[hybrid DFT (HSE06)] ScZr3N (Pm-3m), V(Sc)^{0} defect, 35 atoms per supercell: average DOS within approximately ±0.4 eV of the Fermi level = 0.669 states/eV per atom
[DFT (r2SCAN)] Ni6ZnGa8 (R-3), V(Ga)^{0} defect (6-fold site), 30 atoms per supercell: average DOS within approximately ±0.4 eV of the Fermi level = 0.402 states/eV per atom
[DFT (r2SCAN)] VNi2Ga (P63/mmc), Va(Ni)^{0} defect, 32 atoms per supercell (remark: doubtful): average DOS within approximately ±0.4 eV of the Fermi level = 0.686 states/eV per atom, spin polarization around the Fermi energy = 7.40 %, total spin magnetic moment of the cell = 0.973 Bohr magnetons, maximum atom-resolved spin moment = 1.726 Bohr magnetons
[hybrid DFT (HSE06)] BaMg2Si2 (I4/mmm), Li(Mg) defect, 1 of 10 replaced: average DOS within approximately ±0.4 eV of the Fermi level = 0.172 states/eV per atom
[DFT (r2SCAN)] Sr2CaPt7Al2 (R-3m), Cd(Al) defect, doped with 25% cadmium: average DOS within approximately ±0.4 eV of the Fermi level = 0.414 states/eV per atom
[DFT (r2SCAN)] Sn3Sb4 (C2/m), Bi(Sn) defect (site 1 of 3), 1 of 18 replaced: average DOS within approximately ±0.4 eV of the Fermi level = 0.379 states/eV per atom
[DFT-LDA] TaWMoSe6 (Cm), V(Se)^{0} defect (site 4 of 6), 27 atoms per supercell: average DOS within approximately ±0.4 eV of the Fermi level = 0.418 states/eV per atom
[DFT (r2SCAN)] Co5Ni3Cu2 (Pm), neutral Ni-on-Cu antisite (next to 8 Co, 2 Cu and 2 Ni), 40-atom cell: average DOS within approximately ±0.4 eV of the Fermi level = 0.897 states/eV per atom, spin polarization around the Fermi energy = -70.11 %, total spin magnetic moment of the cell = 46.47 Bohr magnetons, maximum atom-resolved spin moment = 2.006 Bohr magnetons
[hybrid DFT (HSE06)] Ca5Hg3 (Fmmm), Ga(Hg) defect (9-fold site), 1 of 12 replaced: average DOS within approximately ±0.4 eV of the Fermi level = 0.686 states/eV per atom
[HISS] MoCuAl2 (P4/mmm), V(Mo)^{0} defect, 32 atoms per supercell: average DOS within approximately ±0.4 eV of the Fermi level = 0.204 states/eV per atom, spin polarization around the Fermi energy = 19.28 %, maximum atom-resolved spin moment = 0.781 Bohr magnetons
[hybrid DFT (HSE06)] Sc2C (P-3m1), Ge substituting for C, 25% Ge: average DOS within approximately ±0.4 eV of the Fermi level = 0.601 states/eV per atom
[hybrid DFT (HSE06)] Ni2Zr2Ge3 (P21/m): average DOS within approximately ±0.4 eV of the Fermi level = 0.311 states/eV per atom
[DFT (PBEsol)] Ca2PdZn4Si3 (P-4m2), Al(Zn) defect (site 1 of 3), 1 of 12 replaced (remark: doubtful: it relaxed to a cell whose proportions differ from the given one's by over 8%): average DOS within approximately ±0.4 eV of the Fermi level = 0.298 states/eV per atom
[DFT-LDA] WTiSn2S8 (C2/m): average DOS within approximately ±0.4 eV of the Fermi level = 0.434 states/eV per atom
[hybrid DFT (HSE06)] LaY2Ir7Cu2 (C2/m), Ca(Y) defect, 1 of 6 replaced: average DOS within approximately ±0.4 eV of the Fermi level = 0.512 states/eV per atom
[r²SCAN+SOC] YScCu2Ga2 (P-3m1), Al substituting for Ga, 1 in 12: average DOS within approximately ±0.4 eV of the Fermi level = 0.470 states/eV per atom